Task: estimate the r2SCAN+rVV10 result for the clean GaAs(110) surface after uptake of 1.5 Cl atoms/nm² (lateral cell area of 1.35 nm²) (remark: from a provisional projection).
Answer: initial-state average ICOHP of the back bonds to As left unbroken, for surface Ga that gains 1 added Cl neighbours -5.45 eV and average Ga-As back-bond ICOHP after surface modification (unbroken bonds, surface Ga with 1 added Cl) -4.75 eV